Computed values

Crystal	Symmetry	Case	Method	Remark	Result
Li4HfS4	#121	-	PET-OMAD-S (machine-learned potential)	-	elastic modulus C44 6.01 GPa; VRH Poisson's ratio 0.326; polycrystalline longitudinal elastic wave velocity v_l 3.657 km s⁻¹; v_t (polycrystal) 1.856 km s⁻¹; θ_D^el 223.7 K
YGaO3	#221	in the LaGaO3 lattice	DFT (PBEsol)	-	electron effective mass m* 0.50 m_e
In6P4AsSb	P3m1	-	GFN1-xTB (tight binding)	-	V/N 27.9 Å³ per atom
WPd6Ga	P4/mmm	-2% biaxial strain in the (100) plane	MACE-MPA-0 (machine-learned potential)	-	V/N 14.9 Å³ per atom
ScRhSnAl4	P4/mmm	-	HISS	-	V/N 17.6 Å³ per atom
MnFe4Pt3	#6	+1% equibiaxial strain in (001)	SevenNet-0 (machine-learned potential)	-	avg. in-plane stress (+ = tension) 4.030 GPa
ordered Ba0.5Sr0.5NbO3	#225	-	MACE-MPA-0 (machine-learned potential)	-	heat of formation -2.91 eV per atom
MnRhAgSn	#216	-	BLYP	-	net magnetization 1.01 μB per atom
ordered MgPbS0.5Se1.5	#156	-	MACE-MPA-0 (machine-learned potential)	-	heat of formation -0.83 eV per atom
HfCrN	#129	-	rMS-RPBEl	-	V/N 11.8 Å³ per atom
Zr3C2N	#71	-	PET-OMAD-S (machine-learned potential)	-	heat of formation -1.35 eV per atom
BaMn2Sn2	I4/mmm	-	vdW-DF2	doubtful: it includes the strain energy of another functional's geometry	heat of formation -0.10 eV per atom
Hf2VCr2N5	#160	-	DFT (PBEsol)	doubtful	lattice parameter along the a axis 3.103 Å; cell parameter along the c axis 34.67 Å; crystallographic density D_x 10.03 g/cm3; mean nearest-neighbour distance 2.105 Å
W2GaC	P63/mmc	-	MS1	-	V/N 13.1 Å³ per atom
HfVSe2Te2	#164	-	rev-vdW-DF2	-	V/N 24.3 Å³ per atom
BaYbCu2Se2F2	#99	-	SevenNet-l3i5 (machine-learned potential)	-	isotropic shear modulus μ (Hill approximation) 22.62 GPa; Young's modulus (Voigt–Reuss–Hill average) 59.79 GPa; elastic modulus C11 103.0 GPa; elastic modulus C12 25.86 GPa; elastic modulus C13 41.41 GPa; elastic modulus C33 79.63 GPa